Li1 Pd5 (No. 65)
functional: PET-OMat-S (machine-learned potential)
remark: without LO-TO splitting
highest zone-center phonon frequency: 352 cm-1

Cu1 Ga1 Pt1 Sc1 (No. 216)
functional: PET-OMat-S (machine-learned potential)
remark: without LO-TO splitting
highest zone-center phonon frequency: 238 cm-1